According to HSE06 on r²SCAN geometries, an O atom (bonded to 2 In and 1 Zn; to 1 In, 1 Ga and 2 Zn without the defect; 2.03 Å from the defect) at an O vacancy (charge +2; the missing O was bonded to 2 In, 1 Ga and 1 Zn; nearest metals In at 2.0 Å, Zn at 2.2 Å, Ga at 2.3 Å, In at 2.7 Å and Zn at 3.3 Å) in amorphous In-Ga-Zn oxide (In:Ga:Zn = 1:3:6) (remark: such values missed their lab check; a learned potential made the glass; includes a lasting rearrangement of the glass) has a ¹⁷O quadrupolar coupling constant C_Q of 5.54 MHz.
According to LAK + Boltzmann transport with a constant mean free path, CaMgPd (Pnma) (geometry optimized at the r²SCAN level, axis convention b < a < c) (remark: the same calculation in r2SCAN missed its lab check) has an ordinary Hall effect (OHE) coefficient in a weak a-axis magnetic field at 295 K (negative for electrons) of -1.84 ×10⁻¹⁰ m³/C, an ordinary Hall coefficient for B ∥ b and ω_cτ ≪ 1 at 295 K (R_H < 0 for electrons) of -0.400 ×10⁻¹⁰ m³/C, an ordinary Hall resistivity per unit field ρ_H/B at 295 K for weak B along c (negative for electron-like conduction) of -0.790 ×10⁻¹⁰ m³/C and a directional mean of the ordinary Hall coefficient for ω_cτ ≪ 1 at 295 K (R_H < 0 for electrons) of -1.01 ×10⁻¹⁰ m³/C.
At the PBE0-D3(BJ)//ωB97X-D3(BJ) level, the gas-phase dissociative ionization e⁻ + Al(AsH3) → Al + AsH3⁺ + 2 e⁻ (remark: not checked against measurements) shows a thermodynamic threshold energy at 0 K of 10.04 eV.
At the PBE0-D3(BJ)/SMD//B3LYP-D4 level, the cleavage of the Si–Si bond in the Si cluster model SiH2(SiH3)-SiH3 by aqueous HF2⁻ (microsolvated by 3 extra waters, 1 mol/L etchant, associative route) (remark: this method missed its lab check) shows a Gibbs free energy of association of the separated reactants into the reactant complex at 25 °C of 30.8 kJ/mol, a ΔG‡(TS1) relative to separated reactants (Si–F formation + 2 H transfers, 25 °C) of 72.0 kJ/mol, a relative Gibbs energy of intermediate 1 (adduct, 25 °C, separated reactants = 0) of 66.0 kJ/mol, a relative free energy of the bond-cleaved second intermediate bearing a new group on its center (25 °C, sum of isolated reactants set to zero) of 112.5 kJ/mol, a free-energy change for forming the third intermediate (cleaved bond, new group at the reaction centre) from the separated reactants at 25 °C of 108.5 kJ/mol and a ΔG(TS4) vs. separated reactants (2 H transfers, 25 °C) of 106.1 kJ/mol.
According to DD-RSH-CAM, a substitutional Sc impurity at the Nb site (Sc_Nb) in B-diniobium pentoxide (remark: less sure for a partly filled d or f shell) has a (0/-1) defect level above the top of the valence band of 1.56 eV, a (0/-1) defect level below the bottom of the conduction band of 3.40 eV, a (-1/-2) defect level above the top of the valence band of 2.05 eV and a (-1/-2) defect level below the bottom of the conduction band of 2.92 eV.
At the HSE06 level, polar orthorhombic (Pca21) HfO2 with Si on 3.12% of the cation sites and uncompensated vacancies on 1.56% of the O sites (stress-free, one quasi-random Hf31SiO63 cell, single domain, axis 1 the long one and 3 along the polarization as counted from fluorite) (remark: not checked against measurements) shows an elastic stiffness constant C44 of 92 GPa, an elastic stiffness constant C55 of 80 GPa and an elastic stiffness constant C66 of 117 GPa.
According to DD-r²SCAN, a substitutional Li impurity at the Mg site (Li_Mg) in magnesium monoxide (Fm-3m) (most stable geometry for each charge state) (remark: the supercell may bias an open shell's anisotropy; not checked against measurements) has a minimum dE_f/dε over defect orientations for biaxial tensile strain in the (001) plane, charge state 0 of -18 meV/%, a maximum dE_f/dε over defect orientations for biaxial tensile strain in the (001) plane, charge state 0 of -3 meV/%, a strain sensitivity of the defect formation energy under [110] uniaxial tensile stress, signed minimum over orientations (q = 0) of -9 meV/% and a highest slope of formation energy vs. tensile strain among defect orientations, uniaxial stress along [110], charge 0 of -1 meV/%.
According to PBEsol ΔSCF on r²SCAN+rVV10 geometries, a Mo atom (in C5MoO5; bonded to 5 C and O, and to 2 Al of the surface) of reacted Mo(CO)6 (split into C5MoO5 (on Al and Ru) and CO (on Al and Ru)) on clean RuAl(110) surface (areal coverage of 1.00 per square nanometer) (remark: not checked against measurements; other products may be lower; less sure for a transition metal in a compound) has a vacuum-referenced Mo 3d5/2 binding-energy shift from Mo bonded to 6 C in gas-phase molybdenum hexacarbonyl (using the adsorbate-free surface's work function) of -2.51 eV.
At the r²SCAN-D4//PBE0-D3(BJ) level, the gas-phase reaction [BeH2]2 → 2 BeH2 (remark: not checked against measurements) shows a ΔH_diss at 298 K of 144.5 kJ/mol.
At the optB88-vdW//r²SCAN+rVV10 level, the reaction AlCl3 → AlCl2* + Cl* at a full inhibitor layer of (dimethylamino)trimethylsilane (bound by SiMe3(NMe2) → SiC5H14N* + ½ H2; 2.0 per nm²) on bare W(110) (1.48 nm² cell) (remark: not checked against measurements; the inhibitors move aside, over an unknown barrier; the top may be a constrained point on the way into the layer) shows an E_TS − E(separated reactants) of -0.94 eV.
At the r²SCAN+rVV10 level, a substrate-free ZrO2 film with a thickness of 4 cation layers, cut parallel to the (111) plane of the polar Pca21 crystal (P ∥ c, OH⁻(ads) on the P+ face and H⁺(ads) on the P− face, 1 of each per 46 Å² cell) (remark: not checked against measurements; sensitive to the arrangement of H; the k-mesh can miss a band edge) shows a bulk-referenced electron affinity (positive polarization face) of 2.49 eV and a bulk-referenced electron affinity (negative polarization face) of 2.15 eV.
At the transition-state theory with Eckart tunneling on ωB97M-V//ωB97X-D3(BJ) level, the bimolecular gas-phase addition step N2H4 + WOCl4 → W(NH2NH)(OH)Cl4 (remark: not checked against measurements; may be far slower at low pressure) shows a log10 of the reaction efficiency k/k_coll at 100 °C in the high-pressure limit of -11.2, a log10 of the reaction efficiency k/k_coll at 200 °C in the high-pressure limit of -10.2, a log10 of the reaction efficiency k/k_coll at 300 °C in the high-pressure limit of -9.5 and a log10 of the reaction efficiency k/k_coll at 400 °C in the high-pressure limit of -9.0.